When a N_{Al} center in Al7BN8 (Cm) (4b position, fractional coordinates 0.26, 0.25, 0.51) is calculated with r2SCAN with HSE06 band edges (remark: further charges may be stable), the 300 K emission peak width (FWHM) for capture of a CBM electron by the +1 charge state is 0.70 eV.